Simulation summary

## La<sub>3</sub>YSc<sub>4</sub>O<sub>12</sub> (Pm, No. 6)
DFT-LDA results
remark: doubtful: it includes the strain energy of another functional's geometry
energy of mixing from LaScO3 and YScO3 in the Pnma structure: 9.471 meV/atom